DFT results

CaMgSn2P4O16 (space group No. 12) / hybrid DFT (HSE06) (remark: doubtful: it includes the strain energy of another functional's geometry) / mixing enthalpy with respect to C2/m CaSnP2O8 and C2/m MgSnP2O8: 19.98 meV atom⁻¹